Task: estimate the r2SCAN meta-GGA result for an O vacancy with added NH near the interface of amorphous HfO2 on amorphous InGaZn4O7 (0.2 Å into the amorphous HfO2 from interface 1) (remark: one site in one model; the glass itself may hold the carrier; the passivant doesn't stay bonded at the defect; the defect moves or rebonds away from this site; includes a wider rearrangement of the stack; its depth differs with its charge; the same calculation in HSE06 missed its lab check).
Answer: +4/+3 CTL referenced to the VBM of amorphous InGaZn₄O₇ 0.55 eV

Task: estimate the r2SCAN meta-GGA result for the recoil ejection of O from the surface of initially bare TiN(100) surface with N replaced by 2 O (5.6 per nm²) (PKA: O with 4 O–Ti bonds to the surface, depth from topmost atom: 2.09 Å, direction: outward normal, cell: 0.71 nm², temperature: 0 K) (remark: not checked against measurements).
Answer: vertical dissociation energy for removing a neutral oxygen atom at fixed geometry 8.64 eV

Task: estimate the PBE0-D3(BJ)//ωB97X-D3(BJ) result for gaseous MnCp(CO)2(OH2)⁺ (doublet, cation of: aquadicarbonyl(cyclopentadienyl)manganese).
Answer: sextet–doublet electronic energy difference, E(sextet) − E(doublet) 0.38 eV and quartet-state electronic energy with respect to the doublet state 0.45 eV

Task: estimate the RPBE result for Nb cluster with 4 atoms on Ti(0001) (unreacted on the surface) (remark: the same calculation in r2SCAN+rVV10 missed its lab check; the slab's magnetism may be an artefact).
Answer: ΔE(upright or heaped − flat-lying) 1.38 eV